First-principles data

Crystal; Case; Functional; Remark; Areal density at saturation (limit: no sites left, or further molecules bound more than 0.5 eV less strongly than the first) [molecules per nm²]
amorphous HfO2 with 6.7 OH per nm²; inhibitor layer of (dimethylamino)dimethyl(3,3,3-trifluoropropyl)silane (bound by SiMe2(C2H4CF3)(NMe2) + H* → SiC5H10F3* + C2H7N), 1.19 nm² cell; HSE06-D3(BJ)//r2SCAN+rVV10; "r2SCAN+rVV10 missed its lab check on layers' densities and losses; one patch of a glass that a learned potential made"; 1.7